DFT results

GAM gives the (110) ordered Mg0.5Zn0.5Se surface (Pna21, No. 33) (d_slab = 10.7 Å) a CBM depth below vacuum of 3.60 eV.
r2SCAN+SOC predicts that Zn(Ga) (4-fold site) in Y2PdGa2 (C2/m, No. 12) (8.33% Zn substitution) has an electronic density of states near the Fermi level (within about 0.4 eV) of 0.647 states/eV per atom.
r2SCAN gives a (100) film of Ir2CoNi (about 7 Å thick) (remark: doubtful) an electron work function of 5.13 eV.
r2SCAN gives Se substituting for O (6-fold site) in KNaGdTaO5 (P4/nmm) (1 in 20) a net magnetic moment of the simulation cell (spin only) of 28 Bohr magnetons and a max. atomic spin moment ms of 6.746 Bohr magnetons.
HSE06+D3 gives Se(I) (site 2 of 2) in SrI2 (R-3m, No. 166) (1 out of 16) a unit-cell edge length a of 4.813 angstrom, a cell length c of 42.25 angstrom, an average distance from the dopant site to its 3 nearest neighbors of 3.077 angstrom and a relative change in volume per atom of -0.469 %.
PBEsol gives Ga(Si) in BeAg2SiS4 (I-4, No. 82) (1 out of 5) a computed largest energy gap near the Fermi level of 2.095 eV and a computed HOMO-LUMO energy gap ΔEHL of 0.000 eV.
PBEsol predicts that the (100) Ag2InBS4 surface (I-4, No. 82) (d_slab = 13.9 Å) has a CBM depth below vacuum of 3.82 eV.
MACE-MPA-0 (machine-learned potential) predicts that NaLi3NpO5 (Cm, No. 8) has a K0 of 63 GPa.
PBEsol predicts that Sb substituting for Ge in TiIrGe (P-6m2) (1 in 12) has an electronic density of states near the Fermi level (within about 0.4 eV) of 0.626 states/eV per atom.
HSE06+BSE predicts that GeC7 (Cm, No. 8) has a refractive index n at 589 nm with electron-hole interaction of 2.648.
PBEsol gives neutral V(S) (site 2 of 3) in In2Ga2S5Se (C2, No. 5) (30 atoms per supercell, pure elements as reference) a formation enthalpy of 2.59 eV.
MS-PBEl predicts that Sc substituting for Pt in A15 Nb3Pt (Pm-3n) (1 in 8) has an electronic density of states near the Fermi level (within about 0.4 eV) of 0.992 states/eV per atom.
HSE06 predicts that the (10-11) Au3Sb2 surface (P-3m1, No. 164) (d_slab = 9.5 Å) has an electron work function of 4.40 eV.
MS-PBEl predicts that an Er atom occupying an In lattice site in wolframite-type indium orthovanadate (1 of 4 replaced) has a net magnetic moment of the simulation cell (spin only) of 3 Bohr magnetons and a max. atomic spin moment ms of 2.884 Bohr magnetons.
r2SCAN predicts that Cd2ZnHg3S5Te (P1, No. 1) has a heat of formation of -0.49 eV/atom.
r2SCAN gives a (100)-oriented film of La2Ru2Ga2C (~13 Å thick, indexed on the ordered crystal's axes, outermost Ga replaced by Si) an electron work function of 3.70 eV.
optPBE-vdW predicts that Sr2YAg2 (P4/mbm, No. 127) has an electronic density of states near the Fermi level (within about 0.4 eV) of 0.930 states/eV per atom.
r2SCAN predicts that the (100) KInTe2 surface (I4/mcm, No. 140) (d_slab = 4.3 Å) has an ionization energy of 5.68 eV.
r2SCAN gives the (100) Hf3AuGa3 surface (C2/m, No. 12) (d_slab = 9.6 Å) an electron work function of 4.10 eV.
r2SCAN gives Pd(Al) (next to 5 Al and 6 Cu) in η2-AlCu (1 out of 15) an electronic density of states near the Fermi level (within about 0.4 eV) of 0.218 states/eV per atom.
rVV10 predicts that Na(Ta) (13-fold site) in Ta2Se (P4/nmm, No. 129) (1 out of 16) has a ΔE_sub of 0.48 eV.
LDA predicts that B1 PbSe has a longitudinal sound velocity vl (polycrystalline) of 3.461 km s⁻¹, a polycrystalline shear wave velocity of 1.934 km s⁻¹ and a ΘD (elastic) of 211.9 K. Measurements on it find a longitudinal speed of sound of 3200 m/s (300 K, ultrasonic pulse-echo), a transverse speed of sound of 1750 m/s (300 K, ultrasonic pulse-echo) and a Debye temperature of 141 K (rock-salt).
rMS-RPBEl gives Pd3Bi (Pmma, No. 51) an electronic density of states near the Fermi level (within about 0.4 eV) of 0.543 states/eV per atom.
r2SCAN predicts that the (100) ordered Hf0.5Ti1.5P surface (I4mm, No. 107) (d_slab = 5.4 Å) has an electron work function of 3.73 eV.
r2SCAN+SOC gives Au substituting for Ag in Pt3Ag (P-6m2) (1 in 9) an electronic density of states near the Fermi level (within about 0.4 eV) of 0.976 states/eV per atom.
PBEsol+DMFT gives Ba2NiO4 (Fmmm, No. 69) a maximum dynamically screened moment of a d shell in the paramagnetic state of 0.181 Bohr magnetons, a largest unscreened (instantaneous) d-shell local moment of 1.236 Bohr magnetons and a quasiparticle mass enhancement of 1.210.
HSE06 gives Zn6S2Se3Te (P-4m2, No. 115) a unit-cell edge length a of 4.026 angstrom and a cell length c of 16.99 angstrom.
r2SCAN gives Ba(Cs) (8-fold site) in Cs2Te3 (Cmc21, No. 36) (8.33% Ba substitution) a computed HOMO-LUMO energy gap ΔEHL of 0.000 eV.
sX-LDA predicts that the (100) BaBF5 surface (Pmn21, No. 31) (d_slab = 12.4 Å) (remark: doubtful: the run may have ended in a false, metastable or unconverged electronic or spin state) has a computed lowest direct band-gap energy E_dir of 9.211 eV.
PBEsol gives the (10-10) surface of Mg4Rh2Ag3 (P-3m1) (15.4 Å film) an electron work function of 4.04 eV.
HSE06 gives the (100) WCo2Ni surface (I4/mmm, No. 139) (d_slab = 3.6 Å) an electron work function of 4.78 eV.
r2SCAN predicts that Pb(Si) (next to 4 Hf and 4 Si) in ZrSi2-type HfSi2 (25% Pb substitution) has an electronic density of states near the Fermi level (within about 0.4 eV) of 0.281 states/eV per atom.